Calculated properties

According to r2SCAN meta-GGA, monoclinic Y3Ru2Zn4 (No. 12) has a R at λ = 450 nm of 56 %, a R at λ = 550 nm of 56 %, a R at λ = 633 nm of 58 % and a R at λ = 650 nm of 59 %.